DFT (r2SCAN) run on barium silver fluoride BaAg₃F₆ [No. 65], (001) slab finished: surface energy per unit area = 0.29 J/m^2
hybrid DFT (HSE06) run on GaAlO3 [R32], neutral O vacancy finished: total magnetic moment change ΔM upon vacancy formation = 0.00 μB
r²SCAN+rVV10 run on cadmium zinc cobalt telluride Cd₈Zn₂₃CoTe₃₂ [No. 111] finished: bulk modulus K = 50 GPa
RPBE run on Ba3In4Bi4 [Immm], (121) surface (remark: on (121), next to Ba) finished: ΔE‡(CO₂* dissociation, RPBE) = 1.49 eV, DFT-RPBE CO₂ dissociation barrier starting from the gas-phase molecule = 1.271 eV, dissociative chemisorption energy of CO₂ with fragments on neighbouring sites at the RPBE level = 0.91 eV, ETS for CO₂ dissociation in RPBE = 1.27 eV
r²SCAN+U run on thallium nickel fluoride Tl₂Ni₃F₈ [No. 12] (remark: the magnetic order is undecided) finished: net magnetic moment μ = 0.46 μB per atom
hybrid DFT (HSE06) run on barium strontium hafnium oxide BaSrHf₂O₆ [No. 225] finished: calculated direct gap Eg^dir = 5.27 eV
DFT (PBEsol) run on niobium aluminum carbide Nb₄AlC₃ [No. 194], dilute F dopant finished: solution energy of F on the C site = -2.45 eV, E_sol(F_C) at the solubility limit = 2.14 eV, volume change per F atom substituting for C = 4.3 Å3
DFT (r2SCAN) run on C1 N1 Pt2 V4 [No. 164], (0001) slab finished: surface energy per unit area = 2.34 J/m^2
DFT (r2SCAN) run on titanium tantalum carbide TiTaC₂ [No. 164] finished: V/N = 10.7 A^3/atom
r²SCAN+rVV10 run on gold indium telluride AuInTe₂ [No. 122], (110) slab finished: VBM depth below vacuum = 4.99 eV
DFT (r2SCAN) run on CuO (cupric oxide) [No. 131], (101) slab finished: VBM depth below vacuum = 5.37 eV; vs experimental value: CuO (monoclinic, C2/c): ionisation energy = 5.42 eV
DFT (r2SCAN) run on Hg2Ru2O7 [Fd-3m], interstitial He finished: binding energy for single-He insertion = -1.09 eV, ΔV_rel(He_i) = 2.9 Å3, total magnetic moment of the cell with one extra He atom relative to the pristine cell = 0.00 μB